## K3ScCl6 (R-3)
revTPSS results
remark: doubtful
mean electron effective mass: 6.28 m_e

## PbSb2O6-type calcium metaantimonate, -3% biaxial strain parallel to (0001)
GGA-PBEsol results
mean electron effective mass: 0.41 m_e

## lead metaniobate (PbNb<sub>2</sub>O<sub>6</sub>) (C2/m)
HSEsol results
mean electron effective mass: 0.91 m_e

## potassium hexafluorozirconate (K<sub>2</sub>ZrF<sub>6</sub>) (P-31m)
HSE06 results
mean electron effective mass: 0.71 m_e